Calculated properties

- 4H-SiC, substitutional Tc on the Si site, 4H polytype, charge +1, spin 1, on the quasi-cubic site of Si, about C3v symmetry, nucleus: Tc with 4 C at 1.97 to 1.99 Å, part of the defect and with the most spin: r2SCAN on HSE06 geometries (remark: not checked against measurements) eQV_zz/h for the technetium-99 nucleus -6.89 MHz
- α-quartz SiO2 in P3221, Tc on Si's site, charge +1, spin 1, about C2 symmetry, nucleus: Tc with 4 O at 1.80 Å, part of the defect and with the most spin: HSE06 (remark: not checked against measurements) eQV_zz/h for the technetium-99 nucleus -12.6 MHz, asymmetry of the EFG tensor 0.08